DFT results

Calculations on monoclinic Zr3C2 (C2/m, No. 12) with DFT-r2SCAN yield a colour CIELAB (L*) of 72, a colour CIELAB (a*) of -2, a colour CIELAB (b*) of 7 and a colour CIELAB (C*) of 7.

Calculations on Au2InSn (Pmmn) with DFT-r2SCAN yield a colour CIELAB (L*) of 91, a colour CIELAB (a*) of -1, a colour CIELAB (b*) of 2 and a colour CIELAB (C*) of 2.

With DFT-r2SCAN, we obtain for MgRh6B5 (C2/m) a colour CIELAB (L*) of 74, a colour CIELAB (a*) of -1, a colour CIELAB (b*) of 2 and a colour CIELAB (C*) of 2.

With DFT-r2SCAN, we obtain for Y2ScIr4Ga3 (P-4m2) a colour CIELAB (L*) of 75, a colour CIELAB (a*) of 2, a colour CIELAB (b*) of -2 and a colour CIELAB (C*) of 2.

With DFT-r2SCAN, we obtain for trigonal SnAg2La2Si (P3m1, No. 156) a colour CIELAB (L*) of 76, a colour CIELAB (a*) of 3, a colour CIELAB (b*) of 2 and a colour CIELAB (C*) of 4.

Calculations on monoclinic Zn4PdNi (C2/m, No. 12) with DFT-r2SCAN yield a colour CIELAB (L*) of 80, a colour CIELAB (a*) of 3, a colour CIELAB (b*) of 4 and a colour CIELAB (C*) of 5.

With DFT-r2SCAN, we obtain for tetragonal Ga4CuPd (I4/mcm, No. 140) a colour CIELAB (L*) of 86, a colour CIELAB (a*) of -1, a colour CIELAB (b*) of 8 and a colour CIELAB (C*) of 8.

With DFT-r2SCAN, we obtain for orthorhombic Ga3PdMg4 (Pmm2, No. 25) a colour CIELAB (L*) of 88, a colour CIELAB (a*) of 2, a colour CIELAB (b*) of 2 and a colour CIELAB (C*) of 3.